Computed values

Task: estimate the r²SCAN+rVV10 result for antipolar orthorhombic (Pbca) HfO2 with Al on 6.25% of the cation sites and P on 6.25% of the cation sites (stress-free, one quasi-random Hf28Al2P2O64 cell).
Answer: effective coordination of Al atoms 4.9, average bond distance of Al to its bonded neighbors 1.919 Å, effective coordination of Hf atoms 6.6, average bond distance of Hf to its bonded neighbors 2.123 Å, effective coordination of P atoms 4.0 and average bond distance of P to its bonded neighbors 1.562 Å

Q: What does r²SCAN+rVV10 give for (Mg, W) co-doped layered hexagonal AlN with 25% Mg and 8.33% W on the cation sites, layers held flat (fully relaxed Al32Mg12W4N48 supercell, one special quasi-random structure)?
A: The effective coordination of Al atoms is 4.4, the average bond distance of Al to its bonded neighbors is 1.947 Å, the effective coordination of W atoms is 4.5, the average bond distance of W to its bonded neighbors is 1.935 Å, the effective coordination of Mg atoms is 4.7 and the average bond distance of Mg to its bonded neighbors is 2.087 Å.

Q: What does r²SCAN+rVV10 give for layered hexagonal (held flat) AlN with Si on 6.25% of the cation sites and compensating vacancies on 2.08% of the cation sites (clamped to the wurtzite phase's (0001) plane at -3% biaxial strain, one quasi-random Al44Si3N48 cell)?
A: The effective coordination of Al atoms is 3.2, the average bond distance of Al to its bonded neighbors is 1.760 Å, the effective coordination of Si atoms is 3.5, the average bond distance of Si to its bonded neighbors is 1.671 Å, the effective coordination of N atoms is 3.2 and the average bond distance of N to its bonded neighbors is 1.754 Å.

Q: What does r²SCAN+rVV10 give for rock salt Al0.75Sc0.25N with C on 4.17% of the anion sites and O on 4.17% of the anion sites (fully relaxed Al36Sc12C2N44O2 supercell, one special quasi-random structure)?
A: The effective coordination of Al atoms is 5.8, the average bond distance of Al to its bonded neighbors is 2.054 Å, the effective coordination of Sc atoms is 5.9, the average bond distance of Sc to its bonded neighbors is 2.158 Å, the effective coordination of N atoms is 5.8 and the average bond distance of N to its bonded neighbors is 2.074 Å.

Task: estimate the r²SCAN+rVV10 result for antipolar orthorhombic (Pbca) Hf0.5Zr0.5O2 with Al on 12.5% of the cation sites and W on 6.25% of the cation sites (stress-free, one quasi-random Hf13Zr13Al4W2O64 cell).
Answer: effective coordination of Al atoms 5.1, average bond distance of Al to its bonded neighbors 1.950 Å, effective coordination of Hf atoms 6.8, average bond distance of Hf to its bonded neighbors 2.129 Å, effective coordination of Zr atoms 6.7 and average bond distance of Zr to its bonded neighbors 2.137 Å

Task: estimate the r²SCAN+rVV10 result for rock salt Al0.75Sc0.25N with C on 2.08% of the anion sites and O on 2.08% of the anion sites (fully relaxed Al36Sc12CN46O supercell, one special quasi-random structure).
Answer: effective coordination of Al atoms 5.8, average bond distance of Al to its bonded neighbors 2.054 Å, effective coordination of Sc atoms 5.9, average bond distance of Sc to its bonded neighbors 2.155 Å, effective coordination of N atoms 5.8 and average bond distance of N to its bonded neighbors 2.074 Å

Task: estimate the r²SCAN+rVV10 result for a zb-Al0.75Sc0.25N supercell whose cation sublattice is 4.17% silicon and whose anion sublattice is 4.17% carbon (fully relaxed Al34Sc12Si2C2N46 supercell, one special quasi-random structure).
Answer: effective coordination of Al atoms 4.0, average bond distance of Al to its bonded neighbors 1.911 Å, effective coordination of Sc atoms 4.0, average bond distance of Sc to its bonded neighbors 2.067 Å, effective coordination of Si atoms 4.0 and average bond distance of Si to its bonded neighbors 1.811 Å

Task: estimate the r²SCAN+rVV10 result for (Zn, Hf) co-doped layered hexagonal Al0.67Sc0.33N with 8.33% Zn and 8.33% Hf on the cation sites, layers held flat (fully relaxed Al24Sc16Hf4Zn4N48 supercell, one special quasi-random structure).
Answer: effective coordination of Al atoms 4.3, average bond distance of Al to its bonded neighbors 1.974 Å, effective coordination of Sc atoms 4.8, average bond distance of Sc to its bonded neighbors 2.121 Å, effective coordination of Hf atoms 4.8 and average bond distance of Hf to its bonded neighbors 2.097 Å

Task: estimate the r²SCAN+rVV10 result for aluminum and molybdenum co-doped ZrO2, antipolar orthorhombic phase (Pbca), at 12.5% and 6.25% of cation sites, respectively (fully relaxed Zr26Al4Mo2O64 supercell, one special quasi-random structure).
Answer: effective coordination of Al atoms 5.1, average bond distance of Al to its bonded neighbors 1.943 Å, effective coordination of Zr atoms 6.7, average bond distance of Zr to its bonded neighbors 2.142 Å, effective coordination of Mo atoms 5.4 and average bond distance of Mo to its bonded neighbors 1.918 Å

Q: What does r²SCAN+rVV10 give for zinc blende Al0.67Sc0.33N co-doped with 4.17% Mg and 4.17% Ti on the cation sites (fully relaxed Al28Sc16Ti2Mg2N48 supercell, one special quasi-random structure)?
A: The effective coordination of Al atoms is 4.0, the average bond distance of Al to its bonded neighbors is 1.912 Å, the effective coordination of Sc atoms is 4.0, the average bond distance of Sc to its bonded neighbors is 2.073 Å, the effective coordination of Mg atoms is 4.0 and the average bond distance of Mg to its bonded neighbors is 2.068 Å.

Q: What does r²SCAN+rVV10 give for P21/c HfO2 co-doped with 6.25% Al on the cation sublattice and 3.12% H on the anion sublattice (fully relaxed Hf30Al2O62H2 supercell, one special quasi-random structure)?
A: The effective coordination of Al atoms is 5.3, the average bond distance of Al to its bonded neighbors is 1.935 Å, the effective coordination of Hf atoms is 6.7, the average bond distance of Hf to its bonded neighbors is 2.118 Å, the effective coordination of O atoms is 3.4 and the average bond distance of O to its bonded neighbors is 2.109 Å.

Task: estimate the r²SCAN+rVV10 result for layered hexagonal (held flat) AlN with Mg on 12.5% of the cation sites and Ge on 12.5% of the cation sites (stress-free, one quasi-random Al36Mg6Ge6N48 cell).
Answer: effective coordination of Al atoms 4.5, average bond distance of Al to its bonded neighbors 1.946 Å, effective coordination of Ge atoms 4.5, average bond distance of Ge to its bonded neighbors 1.926 Å, effective coordination of Mg atoms 4.8 and average bond distance of Mg to its bonded neighbors 2.072 Å

Task: estimate the r²SCAN+rVV10 result for layered hexagonal (held flat) AlN with Mg on 12.5% of the cation sites and Hf on 12.5% of the cation sites, with the dopants filling whole columns along c (relaxed lattice, Al36Mg6Hf6N48 simulation cell).
Answer: effective coordination of Al atoms 4.4, average bond distance of Al to its bonded neighbors 1.952 Å, effective coordination of Hf atoms 4.8, average bond distance of Hf to its bonded neighbors 2.076 Å, effective coordination of Mg atoms 4.9 and average bond distance of Mg to its bonded neighbors 2.087 Å

Q: What does r²SCAN+rVV10 give for antipolar orthorhombic (Pbca) Hf0.5Zr0.5O2 with Al on 12.5% of the cation sites and compensating vacancies on 3.12% of the O sites (clamped to the polar phase's (111) plane at +2% biaxial strain, in its own lowest orientation, one quasi-random Hf14Zr14Al4O62 cell)?
A: The effective coordination of Al atoms is 5.0, the average bond distance of Al to its bonded neighbors is 1.907 Å, the effective coordination of Hf atoms is 6.4, the average bond distance of Hf to its bonded neighbors is 2.125 Å, the effective coordination of Zr atoms is 6.7 and the average bond distance of Zr to its bonded neighbors is 2.151 Å.

Q: What does r²SCAN+rVV10 give for layered hexagonal (held flat) Al0.75Sc0.25N with Hf on 6.25% of the cation sites and compensating vacancies on 2.08% of the cation sites (clamped to the wurtzite phase's (0001) plane at +1% biaxial strain, one quasi-random Al32Sc12Hf3N48 cell)?
A: The effective coordination of Al atoms is 3.8, the average bond distance of Al to its bonded neighbors is 1.890 Å, the effective coordination of Sc atoms is 4.5, the average bond distance of Sc to its bonded neighbors is 2.067 Å, the effective coordination of Hf atoms is 4.6 and the average bond distance of Hf to its bonded neighbors is 2.049 Å.

Q: What does r²SCAN+rVV10 give for (Mg, Si) co-doped layered hexagonal Al0.75Sc0.25N with 2.08% Mg and 2.08% Si on the cation sites, layers held flat (fully relaxed Al34Sc12SiMgN48 supercell, one special quasi-random structure)?
A: The effective coordination of Al atoms is 4.6, the average bond distance of Al to its bonded neighbors is 1.969 Å, the effective coordination of Sc atoms is 4.9, the average bond distance of Sc to its bonded neighbors is 2.102 Å, the effective coordination of Mg atoms is 4.6 and the average bond distance of Mg to its bonded neighbors is 2.073 Å.

Q: What does r²SCAN+rVV10 give for polar o-Hf0.5Zr0.5O2 co-doped on the cation sublattice with Al (12.5%) and Mo (6.25%) (fully relaxed Hf13Zr13Al4Mo2O64 supercell, one special quasi-random structure)?
A: The effective coordination of Al atoms is 5.0, the average bond distance of Al to its bonded neighbors is 1.920 Å, the effective coordination of Hf atoms is 6.3, the average bond distance of Hf to its bonded neighbors is 2.110 Å, the effective coordination of Zr atoms is 6.4 and the average bond distance of Zr to its bonded neighbors is 2.130 Å.

Q: What does r²SCAN+rVV10 give for rs-AlN with 8.33 cation% Be and 8.33 cation% Si (fully relaxed Al40Be4Si4N48 supercell, one special quasi-random structure)?
A: The effective coordination of Al atoms is 6.0, the average bond distance of Al to its bonded neighbors is 2.007 Å, the effective coordination of Si atoms is 5.9, the average bond distance of Si to its bonded neighbors is 1.921 Å, the effective coordination of Be atoms is 4.2 and the average bond distance of Be to its bonded neighbors is 1.881 Å.

Q: What does r²SCAN+rVV10 give for AlN:Zr with compensating cation vacancies, layered hexagonal with the layers fixed flat, cation-site fractions 6.25% Zr and 2.08% vacant (epitaxially strained to the (0001) plane of the wurtzite phase at +3% biaxial strain, single Al44Zr3N48 SQS)?
A: The effective coordination of Al atoms is 4.2, the average bond distance of Al to its bonded neighbors is 1.905 Å, the effective coordination of Zr atoms is 4.6, the average bond distance of Zr to its bonded neighbors is 2.065 Å, the effective coordination of N atoms is 4.1 and the average bond distance of N to its bonded neighbors is 1.913 Å.

Q: What does r²SCAN+rVV10 give for rs-AlN with 16.7 cation% Ca and 16.7 cation% Sn (fully relaxed Al32Ca8Sn8N48 supercell, one special quasi-random structure)?
A: The effective coordination of Al atoms is 5.1, the average bond distance of Al to its bonded neighbors is 2.042 Å, the effective coordination of Sn atoms is 5.7, the average bond distance of Sn to its bonded neighbors is 2.175 Å, the effective coordination of Ca atoms is 5.8 and the average bond distance of Ca to its bonded neighbors is 2.305 Å.

Task: estimate the r²SCAN+rVV10 result for layered hexagonal Al0.75Sc0.25N (layers constrained to be planar) co-doped with 8.33% Ti on the cation sublattice and 8.33% C on the anion sublattice (fully relaxed Al32Sc12Ti4C4N44 supercell, one special quasi-random structure).
Answer: effective coordination of Al atoms 4.5, average bond distance of Al to its bonded neighbors 1.977 Å, effective coordination of Ti atoms 4.7, average bond distance of Ti to its bonded neighbors 2.012 Å, effective coordination of Sc atoms 4.9 and average bond distance of Sc to its bonded neighbors 2.113 Å